Simulation summary

compound; case; theory; remark; result
am-InGaZnO4; "O atom (bonded to 3 In and 1 Ga; 2.67 Å from the defect) at an O vacancy (charge 0; the missing O was bonded to 3 In and 1 Ga; nearest metals In at 1.8 Å, In at 2.0 Å, In at 2.2 Å, Ga at 2.4 Å and Ga at 3.3 Å)"; DFT (r2SCAN); "such values missed their lab check; a learned potential made the glass"; "C_Q (e²qQ/h) of ¹⁷O -2.19 MHz; η (EFG) 0.82"
an adlayer of Cp on Al/Ir-terminated IrAl(110); 1.02 nm² cell; rev-vdW-DF2; "not checked against measurements; a forced packing, past saturation"; mean formation energy per adsorbate at 4.9 per nm², against CH4(g) and H2(g) 5.94 eV